Simulation summary

Calculations on niobium monoxide (Pm-3m, No. 221) with GGA-PBE yield a Poisson's ratio (Hill average) of 0.244, a longitudinal speed of sound in a polycrystal of 7.889 km/s, a transverse speed of sound in a polycrystal of 4.592 km/s and an elastic Debye temperature of 651.0 K. Experimentally, NbO (Pm-3m) has a Debye temperature of 657 K (ordered defect NaCl, calorimetric, extrapolated to 0 K). Calculations on Ca₃AsCl₃ (Pm-3m, No. 221) with DFT-LDA yield a Poisson's ratio (Hill average) of 0.230, a longitudinal speed of sound in a polycrystal of 5.509 km/s, a transverse speed of sound in a polycrystal of 3.261 km/s and an elastic Debye temperature of 365.5 K.